DFT results

A neutral Hf interstitial in orthorhombic MgHfPt2Bi2 (Fdd2) (24-atom supercell, elemental reference states) was studied in r²SCAN, where its ΔE_f equals 2.86 eV.
Ge substituting for O in Li2O (Fm-3m) (1 in 16) was studied in DFT-LDA, where its net spin magnetic moment per cell equals 2 μB and its maximum spin magnetic moment on a single atom equals 0.364 μB.
The (100) surface of TiCo2Al2 (I4mm) (11.2 Å film) was studied in HSE (remark: doubtful: it includes the strain energy of another functional's geometry), where its surface energy per unit area equals 1.12 J/m2.
Within GGA-PBEsol, a trigonal Hg2ZnSe3(11-20) slab (P3m1) (t_film = 8.4 Å) is found to have an electron affinity of 4.59 eV.
In on the Cd site (site 3 of 3) in monoclinic MgCd3Te4 (Pm) (site fraction 1/12) was studied in mBJ (remark: doubtful: the moment doesn't fit the electron count, so bands are partly filled on this k-mesh), where its net spin magnetic moment per cell equals 0.750 μB and its maximum spin magnetic moment on a single atom equals 0.213 μB.
Within GGA-PBEsol, Te on the P site in monoclinic ZnGePAs (Cc) (site fraction 1/8) (remark: doubtful) is found to have an energy of substitution of 0.94 eV.
Within r2SCAN+SOC, Cu on the Au site in hexagonal Au3Ag3Al2 (P-62m) (site fraction 1/9) is found to have an energy of substitution of 0.45 eV.
Within HSEsol, a monoclinic Co2Pt(100) slab (C2/m) (t_film = 7.7 Å) (remark: doubtful: it includes the strain energy of another functional's geometry) is found to have a surface energy per unit area of 2.13 J/m2.
Within DFT-LDA, the (0001) surface of PdAu8Zn6 (R-3) (10.6 Å film) is found to have a work function φ of 5.07 eV.
a rhombohedral YZrPSe(11-20) slab (R3m) (t_film = 5.7 Å) was studied in r²SCAN, where its DOS near E_F (about ±0.2 eV) equals 0.543 states/eV per atom.
Ta on the Zr site in hexagonal Hf3Zr3FeBi2 (P-62m) (x_Ta = 16.7%) was studied in r²SCAN, where its DOS near E_F (about ±0.4 eV) equals 0.755 states/eV per atom.
The (110) surface of Sc2IrAl (P4/mmm) (4.7 Å film) was studied in BEEF-vdW, where its surface energy per unit area equals 1.47 J/m2.
Within r2SCAN+D3(BJ), a neutral Bi vacancy (site 2 of 2) in RuAgBi2O6 (R3) (30-atom cell) is found to have a net spin magnetic moment per cell of 6 μB and a maximum spin magnetic moment on a single atom of 1.435 μB.
Within r²SCAN, a tetragonal MnAuAg(100) slab (I4mm) (t_film = 6.6 Å) is found to have a DOS near E_F (about ±0.2 eV) of 0.434 states/eV per atom, a spin polarization P close to the Fermi level of -42.74 % and a maximum spin magnetic moment on a single atom of 4.325 μB.
a tetragonal Ca2Mg5Y(100) slab (I4/mmm) (t_film = 10.7 Å) was studied in HSE, where its calculated band-gap energy equals 0.00 eV.
a tetragonal Pd2NiAu(110) slab (P4/mmm) (t_film = 7.9 Å) was studied in GGA-PBEsol, where its magnetic moment per atom equals 0.36 μB/atom.